| formula | space group | method | remark | formation energy referenced to the P-31m phases of K2ThI6 and K2ThBr6 [meV atom⁻¹] |
|---|---|---|---|---|
| K2ThI5Br | Cm, no. 8 | PET-OMat-S+D3(BJ) (machine-learned potential) | doubtful: the cell and its end members may not have kept one structure | 0.544 |
| K2ThIBr5 | Cm, no. 8 | LAK | doubtful: it includes the strain energy of another functional's geometry | -0.139 |